Computed values

According to r2SCAN meta-GGA, H₄Na₂Pd (I4/mmm, tetragonal) has a clamped-ion dielectric permittivity ε(∞) of 3.32, an ε_ion of 3.25, an index of refraction (n) of 1.82, a birefringence Δn of 0.038, a below-bandgap Fresnel reflectance of 0.085 and a clamped-ion polarisability of 9.44 Å³ per formula unit.

According to r2SCAN meta-GGA, MgO₆SnY₂ (R3, rhombohedral) has a maximum thickness-shear electromechanical coupling coefficient k² of 5.2 %, a largest effective transverse piezoelectric coefficient of a clamped film of 0.54 C/m² and a maximum thin-film energy harvesting figure of merit of 2.4 GPa.

According to r2SCAN meta-GGA, AlNbPd₂ (P4/mmm, tetragonal) has a percent change in lattice parameter a per 1% change in volume of 0.35 and a percent c-axis strain at 1% volumetric strain of 0.30.

According to r2SCAN+SOC, ordered WSe₀.₅S₁.₅ (Pm, monoclinic) (remark: The undoped crystal's own electrons and holes change the coefficient by 10 μV/K or more up to 10¹⁸ per cm³ at 900 K, and the second set's often at heavier doping and lower temperature too. Those values hang on the gap, and on giving electrons and holes the same relaxation time. r2SCAN usually makes a gap too narrow. HSE06 gives these bands a gap of 1.39 eV) has a 600 K thermoelectric power (TEP) without doping of -102 μV K⁻¹ and a 900 K thermoelectric power (TEP) without doping of -63 μV K⁻¹.

At the r2SCAN meta-GGA level, Ba₂ClInO₃ (P4/nmm, tetragonal) shows an average phonon frequency of the Ba atoms of 101 1/cm, an average phonon frequency of the In atoms of 177 1/cm, an average phonon frequency of the O atoms of 325 1/cm and an average phonon frequency of the Cl atoms of 149 1/cm.

According to r2SCAN+SOC, electrons in Cd₂HgS₃ (Cmc2₁, orthorhombic) has a thermoelectric power at 300 K and a carrier density of 1e+18 cm⁻³ of -228 μV K⁻¹, a thermoelectric power at 300 K and a carrier density of 1e+19 cm⁻³ of -81 μV K⁻¹ and a thermoelectric power at 300 K and a carrier density of 1e+20 cm⁻³ of -23 μV K⁻¹.

At the r2SCAN meta-GGA level, Ag₂CuO₇P₂ (C2/c, monoclinic) (remark: without LO-TO splitting) shows a highest optical phonon frequency at Γ of 1157 1/cm.

At the r2SCAN+SOC level, holes in OS₄Sr₅ (I4, tetragonal) shows a thermoelectric power at 900 K and a carrier density of 1e+18 cm⁻³ of 754 μV K⁻¹, a thermoelectric power at 900 K and a carrier density of 1e+19 cm⁻³ of 556 μV K⁻¹, a thermoelectric power at 900 K and a carrier density of 1e+20 cm⁻³ of 360 μV K⁻¹ and a thermoelectric power at 900 K and a carrier density of 1e+21 cm⁻³ of 181 μV K⁻¹.

At the PBEsol on HSE06 bands level, electrons in 1T-zirconium(IV) sulfide shows an a-axis conductivity mass at 300 K of 0.54 m₀ and an inertial (conductivity) effective mass parallel to c at 300 K of 2.3 m₀.

At the r2SCAN+SOC level, CuLaS₂ (P2₁/c, monoclinic) shows an intrinsic carrier concentration at 900 K of 9.4e+15 per cm³.

At the r2SCAN meta-GGA level, magnesium hydroxyfluoride (Pnma, orthorhombic) shows a frequency of the highest polar LO mode of 3830 1/cm.

At the r2SCAN+U level, SrFeF5 (C2/c) shows an RMS atomic displacement (Sr, a axis, 298 K) of 0.092 Å, a root-mean-square displacement of strontium atoms along b at 298 K of 0.094 Å, a Sr c-axis RMS displacement at 298 K of 0.094 Å, an RMS atomic displacement (Fe, a axis, 298 K) of 0.088 Å, a root-mean-square displacement of iron atoms along b at 298 K of 0.086 Å and a Fe c-axis RMS displacement at 298 K of 0.086 Å.